Computed values

Formula	Space group	Method	Paramagnetic-state electrical resistivity at 600 K from dynamical mean-field theory [uOhm cm]	Paramagnetic DMFT Seebeck coefficient at 600 K [uV/K]
cubic Co2FeGa	Fm-3m, cubic	r2SCAN+DMFT at 600 K with a fixed double counting, paramagnetic, with an assumed rate for phonons	201	-18